Calculated properties

At the rev-vdW-DF2 level, an ordered monolayer of the aminosilane C12H29NSi (O-H* + R-SiMe2(NMe2) → O-SiMe2R* + HNMe2, R = octyl) on β-Si3N4(0001) surface with 6.0 OH/nm² and 6.0 NH/nm² (2 molecules per nm², 1 per cell) (remark: this kind of calculation missed its lab check; such tilts were far too large) shows an off-normal tilt of the molecular chains of 64 degrees.

According to r2SCAN+rVV10 with spin–orbit coupling, a single H atom adsorbed on free-standing puckered SnSe monolayer (remark: such values missed their lab check) has a (+/-) transition level above the valence band of 0.64 eV, a (+/-) transition level below the conduction band of 0.66 eV and a (+1/-1) charge transition level relative to the vacuum level of -4.00 eV.